Calculated properties

diffusion of the pair of substitutional P and a vacancy on Si sites along the (131) twin boundary in C54 TiSi2, lattice parameters labelled so that a < b < c / PBEsol (remark: not checked against measurements) / segregation energy referenced to the identical defect in bulk TiSi₂ (negative values favor segregation) -1.31 eV